Computed values

When Na2ScInBr6 [R3] is calculated with PET-MAD-S 1.6 (machine-learned potential), the elastic constant C$_{44}$ is 8.83 GPa, the Poisson's ratio (Voigt–Reuss–Hill average) is 0.329, the longitudinal wave velocity of the polycrystalline aggregate is 2.711 km/s, the transverse acoustic velocity v$_T$ in polycrystalline form is 1.370 km/s and the Θ$_D$ (elastic) is 144.5 K.